DFT (PBEsol) gives a (11-20)-oriented surface of rubidium lithium hydride RbLi2H3 (P-3m1) (10.0 Å slab) (remark: doubtful: the cells may differ in a second way, such as a distortion that only some of them made, so their differences needn't come from the stated change) an ionisation energy of 2.83 eV.
DFT (PBEsol) gives a (100)-oriented surface of platinum palladium silicide PtPdSi (I-4m2) (10.1 Å slab) (remark: doubtful) a surface energy σ of 1.48 J m⁻².
BLYP predicts that Pd2SiGe(010) surface (Pmc21) (6.2 Å slab) has a mean density of states in a window of roughly ±0.2 eV centred on EF of 0.438 states/eV per atom.
PBE0@PBE gives the zinc oxide ZnO (F-43m) a calculated band gap Eg of 3.06 eV. Experimentally, it has a band gap of 3.27 eV (zinc blende).
DFT (PBE) predicts that a substitutional Br impurity at the Te site in ZrGeTe (P4/nmm) (1 in every 8 substituted) has a length of lattice vector a of 3.865 Å, a cell length c of 8.811 Å, a ⟨d⟩ from the doped site to its 9 NNs of 3.278 Å and a per-atom volume change ΔV/V0 of -0.247 %.
DFT (PBE) gives intermetallic Co2Cu (P2/m) a mean density of states in a window of roughly ±0.2 eV centred on EF of 1.119 states/eV per atom, a near-EF spin polarization of -71.11 % and a maximum local spin moment of 1.742 μB.
DFT (PBEsol) predicts that a neutral La vacancy in hexagonal La2O2S (P-3m1) (30-atom cell) (remark: doubtful: the moment doesn't fit the electron count, so bands are partly filled on this k-mesh) has a total spin magnetic moment of the cell of 2.579 μB and a maximum local spin moment of 0.316 μB.
SevenNet-0 (machine-learned potential) gives a neutral vacant N site (site 1 of 6) in hafnium zirconium nitride HfZrN2 (Pm) (24-atom cell, chemical potentials of the pure elements) a formation energy of 3.17 eV.
SCAN predicts that a substitutional Bi impurity at the Sn site in tin silicide SnSi7 (Amm2) (1 in every 4 substituted) has a calculated HOMO-LUMO energy gap ΔEHL of 0.000 eV.
DFT (PBE) predicts that Ca2SeTe (R-3m) has a length of lattice vector a of 4.363 Å, a cell length c of 21.47 Å, a density of 4.035 g/cc, an avg. NN distance rNN of 3.058 Å and a minimum atomic pair distance r_min of 3.024 Å.
DFT-LDA predicts that intermetallic Mn2NiAu(110) surface (P4/mmm) (4.2 Å slab) has a surface energy σ of 2.16 J m⁻².
DFT (PBEsol) predicts that a neutral In-on-Ga antisite defect in indium gallium aluminum nitride In2GaAlN4 (P3m1) (calculated in a cell of 32 atoms) has a calculated largest energy gap near the Fermi level of 0.482 eV and a calculated HOMO-LUMO energy gap ΔEHL of 0.482 eV.
DFT (PBEsol) gives wurtzite SiC(11-20) surface (H-terminated 4.6 Å slab) a CBM depth below vacuum of 1.94 eV.
SevenNet-0 (machine-learned potential) predicts that BaCoMnGe2 (Fdd2) has a formation energy per atom of -0.29 eV per atom.
PBE+D3(BJ) gives N substituting for S (site 1 of 3) in TiPb2S6 (P-3m1) (16.7% N) (remark: doubtful: the moment doesn't fit the electron count, so bands are partly filled on this k-mesh) a total spin magnetic moment of the cell of 0.890 μB and a maximum local spin moment of 0.365 μB.
r2SCAN meta-GGA gives the potassium sodium silver sulfide K3NaAg8S6 (Cm) a volume of 22.3 Å³/atom.
SevenNet-0 (machine-learned potential) gives the (100) surface of Li2ScInO4 (I-4m2) (8.5 Å film) a surface energy σ of 0.71 J m⁻².
PBE+D3(BJ) gives In4Ga2Al2Sb3As5 (Amm2) a volume of 28.3 Å³/atom.
DFT (PBE) gives intermetallic Mn6FeCu (Pm-3) (remark: doubtful) a mean density of states in a window of roughly ±0.4 eV centred on EF of 1.476 states/eV per atom.
r2SCAN+rVV10 gives Bi substituting for Mo (site 2 of 2) in NbMo3Se8 (Imm2) (1 in 6) (remark: doubtful: it includes the strain energy of another functional's geometry) a ΔE_sub of 4.20 eV.
DFT (PBE) gives a substitutional Cu impurity at the Co site in spherocobaltite (CoCO3) (1 in every 8 substituted) a length of lattice vector a of 4.686 Å, a cell length c of 15.05 Å, a ⟨d⟩ from the doped site to its 6 NNs of 2.170 Å and a per-atom volume change ΔV/V0 of 0.051 %.
DFT (PBEsol) gives the (101) surface of CuO (P42/mmc) (7.6 Å film) an avg. NN distance rNN of 1.867 Å, a slab thickness d between the centres of the outermost atoms of 6.110 Å and a minimum atomic pair distance r_min of 1.830 Å.
DFT (PBEsol) gives Rb4HCl3(110) surface (P4/mmm) (9.7 Å slab) a slab thickness d between the centres of the outermost atoms of 6.546 Å and a minimum atomic pair distance r_min of 2.911 Å.
PET-MAD-S 1.6 (machine-learned potential) predicts that a neutral vacant Si site in ThSiS (I4/mmm) (30-atom cell, chemical potentials of the pure elements) has a formation energy of 1.81 eV.
DFT (PBEsol) predicts that alpha-NaAlO2(11-20) surface (8.6 Å slab) has an ionisation energy of 5.00 eV.
DFT-LDA gives spinel LiTi2O4 (Fd-3m) a mean density of states in a window of roughly ±0.4 eV centred on EF of 0.326 states/eV per atom.
SevenNet-l3i5 (machine-learned potential) predicts that a neutral vacant Ir site (next to 10 Ir and 2 Ru) in intermetallic RuIr6 (C2/m) (28-atom supercell, Ru-rich conditions) has a formation energy of 1.28 eV.
DFT (PBEsol) predicts that a substitutional Zn impurity at the Fe site in barium iron sulfide BaFe2S4 (P63) (1 in every 8 substituted) has a ⟨d⟩ from the doped site to its 4 NNs of 2.292 Å.
r2SCAN+D4 gives a (11-20)-oriented surface of gallium oxide Ga2O3 (R-3) (5.1 Å slab) an ionisation energy of 7.53 eV.
DFT (PBE) predicts that the (100) surface of In2GaSb2As (Imm2) (8.8 Å film) has an ionisation energy of 4.58 eV.
MACE-MPA-0 (machine-learned potential) gives intermetallic Mo12CoPtAl2 (Fm-3) a formation energy per atom of -0.11 eV per atom.
DFT-LDA predicts that Ga2AlPAs2(010) surface (Imm2) (18.0 Å slab) has a CBM depth below vacuum of 4.31 eV.